crystal & symmetry & theory & average volume per atom [Å³/atom] \\
\hline
Sc3Se2O2 & C2/m & N12 & 16.0 \\